First-principles data

monoclinic hafnium oxide, nearest-neighbor H_i–Zr_Hf pair, charge 0, spin 1/2, about C1 symmetry, nucleus: Zr with 7 O at 2.14 to 2.25 Å and 1 H at 2.34 Å, part of the defect and with the most spin | DD-PBE0 on HSE06 geometries (remark: hardly checked against measurements for such a metal; this charge is never the stable one; much of the isotropic part may be the PAW potential's error; the isotropic part is numerically unsure by about 3 MHz; the orbital term is left out, and may be large; the isotropic part lacks core polarization) | a_iso(⁹¹Zr) 87.8 MHz
single Ir atom adsorbed at the B step edge (triangular microfacet) of Al(111) | r2SCAN+rVV10 (remark: this method missed its lab check on barriers; the adatom is metastable, as it's lower once it enters or rearranges the surface; it may sink or react before it hops) | Ea for hopping on the upper terrace 0.264 eV | activation energy for adatom hopping along the foot of the step 0.506 eV
conversion of adsorbed CH3C(O)2CHC(CH)O and adsorbed oxygen into adsorbed CH3C(O)2CHC(C)O and adsorbed OH on Rh(100) | rev-vdW-DF2 (remark: not checked against measurements) | reaction energy for separately adsorbed reactants and products -0.07 eV
C-type lanthanum oxide, W_La, at the 24d position, 6 × O at ⟨d⟩ = 2.45 Å | r2SCAN with HSE06 band edges (remark: spin-orbit coupling matters here, and is left out; less sure for a partly filled d or f shell; r2SCAN misplaces the host's 4f levels; the host's gap may be too narrow) | (0/-1) defect level above the top of the valence band 4.30 eV | (0/-1) defect level below the bottom of the conduction band 0.62 eV
an O vacancy near the interface of nitrided SiO2 on the polar faces of 4H-SiC, 2.1 Å into the amorphous SiO2 from interface 1, the Si face, (0001), of 4H-SiC against nitrided SiO2, total charge 0, reaction: Si-Si + HF → Si-F + H-Si | HSE06 (remark: one path at one site in one model; an end point may not be fully relaxed; not checked against measurements) | ΔEIS vs. neutral site + HF(g) -0.25 eV | relative energy of the transition state (zero: separated neutral site and HF gas molecule) 0.72 eV | EFS − E(site⁰) − E(HF, gas) -2.59 eV
InGaZnO4 in the amorphous state, O atom (of a hydroxyl; neighbours Ga at 1.88 Å (which has 4 O), In at 2.23 Å (6 O); H at 0.992 Å; 0.99 Å from the defect) at interstitial H (charge +1; as a hydroxyl; nearest metals Ga at 2.5 Å, Ga at 2.5 Å, In at 2.8 Å, In at 2.8 Å and Ga at 3.2 Å), broadening width 1 eV, energies corrected to reproduce the experimental peak in ZnO | r2SCAN with half a core hole (remark: such values missed their lab check; a learned potential made the glass; includes a lasting rearrangement of the glass) | photon energy at which the O K-edge absorption cross section first reaches 0.25 Mb 533.52 eV | center of gravity of the O K-edge absorption from 528 to 548 eV 540.34 eV | position of the 1st of 3 absorption peaks at the O K edge 534.7 eV | position of the 2nd of 3 oxygen K-edge absorption peaks 540.0 eV | O K-edge XAS peak energy E_peak (3rd of 3) 545.0 eV
ClF3 on the (111) face of fluorinated bixbyite In2O3 with 3.4 bridging F/nm², adsorbed without dissociation, 0.56/nm² | rev-vdW-DF2//r2SCAN+rVV10 (remark: not checked against measurements; partly dissociated, with a bond stretched by over 18%; at best metastable, as a reacted form is lower in r2SCAN+rVV10) | ΔE_ads (negative means binding) -1.30 eV
adsorbate-free Ru(0001), band of the antisymmetric deformation of CH3 bonded to three Ru (2 modes per cell) at the reacting site after the step AlMe2(OiPr) → AlMe(OiPr)* + Me*, cell area 1.0 nm² | r2SCAN+rVV10 (remark: not checked against measurements; the product may have lower forms) | infrared band strength per cell for out-of-plane polarisation 0.2 km/mol